First-principles data

Cu(111) (clean surface), bis(ethylcyclopentadienyl)ruthenium adsorbed on a full inhibitor layer of octylphosphonic acid (bound by OctPO3H2 → PC8H18O3* + ½ H2; 5.4 per nm²), less one molecule per cell,, in-plane cell area 1.48 nm² by r²SCAN+rVV10 (remark: not checked against measurements; the reference layer relaxed to a lower form) -> molecular ΔE_ads (negative for binding) -0.51 eV
a-Ta2O5 (4.7 OH/nm²), H2 adsorbed on a full inhibitor layer of ethanol (bound by EtOH + OH* → C2H5O* + H2O; 4.7 per nm²), in-plane cell area 1.27 nm² by transition-state theory on rev-vdW-DF2//r²SCAN+rVV10 (remark: r2SCAN+rVV10 missed its lab check on layers' densities and losses; one patch of a glass that a learned potential made; the slab has a lower form) -> log10 of the rate constant for non-dissociative desorption in s⁻¹ at 150 °C 12.9, log10 of the rate constant for non-dissociative desorption in s⁻¹ at 250 °C 12.9, log10 of the rate constant for non-dissociative desorption in s⁻¹ at 350 °C 12.8, log10 of the rate constant for non-dissociative desorption in s⁻¹ at 450 °C 12.8
methylated amorphous SiO2 (a model of SiOCH), with 2.8 Si-CH3 and 1.4 OH per nm², reaction O-H* + Ru(acac)2(CO)2 → O-Ru(acac)(CO)2* + Hacac (Ru(acac)2(CO)2 = bis(acetylacetonato)dicarbonylruthenium) at a full inhibitor layer of acetic acid (bound by AcOH + OH* → C2H3O2* + H2O; 0.7 per nm²), 1.45 nm² cell, gas at 10 Pa by transition-state theory on HSE06-D3(BJ)//r²SCAN+rVV10 (remark: not checked against measurements; crowded by its periodic images; from a constrained structure, not a true saddle; one patch of a glass that a learned potential made; the slab may have a lower form; the top may be a constrained point on the way into the layer; with estimated vibrations) -> activation energy of the reaction from the adsorbed state, from the local Arrhenius slope at 250 °C 2.02 eV, log10(k/s⁻¹) from the adsorbed state at 250 °C -7.8
a-TiO2 (4.1 OH/nm²), reaction O-H* + Mo(C6H6)2 → O-Mo(C6H6)(C6H6·H)*, at a gas pressure of 10 Pa, in a 1.46 nm² simulation cell by transition-state theory on rev-vdW-DF2//r²SCAN+rVV10 (remark: this method missed its lab check on sticking probabilities; a lower path may exist; an electron probably moves on adsorption; one patch of a glass that a learned potential made; the adsorbed molecule is an ion; the path was followed in a higher electronic state; with estimated vibrations) -> log10(k/s⁻¹) from the adsorbed state at 250 °C -2.1
TiN(111), with a full layer of O in the places of the next N, and H on one O in three, H2O adsorbed on a full inhibitor layer of trimethoxy(propyl)silane (bound by Si(nPr)(OMe)3 + H* → SiC5H13O2* + CH4O; 1.8 per nm²), 1.62 nm² cell by transition-state theory on rev-vdW-DF2//r²SCAN+rVV10 (remark: r2SCAN+rVV10 missed its lab check on layers' densities and losses) -> E_a(molecular desorption, 250 °C) in the Arrhenius rate law 0.53 eV, log10 of the rate constant for non-dissociative desorption in s⁻¹ at 150 °C 9.0, log10 of the rate constant for non-dissociative desorption in s⁻¹ at 250 °C 10.3, log10 of the rate constant for non-dissociative desorption in s⁻¹ at 350 °C 11.1, log10 of the rate constant for non-dissociative desorption in s⁻¹ at 450 °C 11.6
a-HfO2 (6.7 OH/nm²), reaction C3H7O* + H2O → iPrOH + OH* at a full inhibitor layer of isopropanol (bound by iPrOH + OH* → C3H7O* + H2O; 5.0 per nm²), in-plane cell area 1.19 nm² by r²SCAN+rVV10 (remark: this method missed its lab check on layers' densities and losses; one patch of a glass that a learned potential made; other bonds change too; the product isn't quite the equation's) -> energy of the separated products relative to the separated reactants 0.09 eV
Ru(0001) (clean surface), bis(acetylacetonato)dicarbonylruthenium adsorbed on a full inhibitor layer of butanethiol (bound by BuSH → C4H9S* + ½ H2; 5.7 per nm²), at a gas pressure of 10 Pa, in a 1.57 nm² simulation cell by transition-state theory on optB88-vdW//r²SCAN+rVV10 (remark: not checked against measurements; with estimated vibrations) -> common logarithm of the fraction of sites occupied by the intact molecule at equilibrium at 250 °C, disregarding reactions -7.9
NH2- and H-passivated Si(100)-(2×1) with one of each on every dimer and the NH2 groups lined up on a single side of the row, reaction Si-H* + MoCl5 → Si-Cl* + MoHCl4 at a full inhibitor layer of butanethiol (bound by BuSH + NH2* → C4H9S* + NH3; 3.4 per nm²), at a gas pressure of 10 Pa, in a 1.18 nm² simulation cell by transition-state theory on rev-vdW-DF2//r²SCAN+rVV10 (remark: not checked against measurements; from a constrained structure, not a true saddle; the true top may be higher; with estimated vibrations) -> log10(k/s⁻¹) from the adsorbed state at 400 °C 6.7, lg(k_rev/s⁻¹), T = 400 °C 9.3, log10 of the reaction probability at 400 °C -6.3
β-Si3N4(0001) with 6.0 Si-H and 6.0 NH per nm², reaction Si-H* + Ru(dmbd)(CO)3 → Si-Ru(CO)3(dmbd·H)* (Ru(dmbd)(CO)3 = tricarbonyl(2,3-dimethylbutadiene)ruthenium), 1.50 nm² cell by optB88-vdW//r²SCAN+rVV10 (remark: not checked against measurements) -> energy of the adsorbed products relative to the separated reactants 0.48 eV
disordered RuO2 layer on Ru(0001), with 3.8 OH per nm² (a model of ruthenium's native oxide), reaction CoCp2 → C10H9Co* + H* (by C-H scission, and then H2O leaves to the gas, taking the surface's OH with it; CoCp2 = bis(cyclopentadienyl)cobalt), at a gas pressure of 10 Pa, in a 1.57 nm² simulation cell by transition-state theory on rev-vdW-DF2//r²SCAN+rVV10 (remark: this method missed its lab check on sticking probabilities; crowded by its periodic images; its electronic state is in doubt; one patch of a glass that a learned potential made; the adsorbed molecule is an ion) -> activation energy of the reaction from the adsorbed state, from the local Arrhenius slope at 250 °C 1.24 eV, log10(k/s⁻¹) from the adsorbed state at 250 °C 0.2
W(110) (clean surface), reaction Mo(cht)(CO)3 → Mo(cht)(CO)2* + CO* (Mo(cht)(CO)3 = tricarbonyl(cycloheptatriene)molybdenum) at a full inhibitor layer of pyridine (bound by pyridine → C5H4N* + ½ H2; 4.7 per nm²), at a gas pressure of 10 Pa, in a 1.48 nm² simulation cell by transition-state theory on r²SCAN+rVV10 (remark: not checked against measurements; a higher saddle may lie on the way; the inhibitors move aside, over an unknown barrier; with estimated vibrations) -> activation energy of the reaction from the adsorbed state, from the local Arrhenius slope at 250 °C 2.33 eV, log10(ν / s⁻¹) of the reaction out of the adsorbed state at 250 °C 9.7, log10(k/s⁻¹) from the adsorbed state at 250 °C -12.7, lg(k_rev/s⁻¹), T = 250 °C -11.4, log10 of the reaction probability at 250 °C -25.7
wurtzite-type CoO(0001) surface with a bridging OH coverage of 5.7 nm⁻² (model of the native oxide of Co), reaction Ru(tmm)(CO)3 → Ru(tmm)(CO)2* + CO (Ru(tmm)(CO)3 = tricarbonyl(trimethylenemethane)ruthenium) at a full inhibitor layer of aniline (bound by aniline + OH* → C6H6N* + H2O; 3.6 per nm²), at a gas pressure of 10 Pa, in a 1.40 nm² simulation cell by transition-state theory on rev-vdW-DF2//r²SCAN+rVV10 (remark: not checked against measurements; from a constrained structure, not a true saddle; this method nearly closes the oxide's gap; with estimated vibrations) -> log10(k/s⁻¹) from the adsorbed state at 250 °C -10.4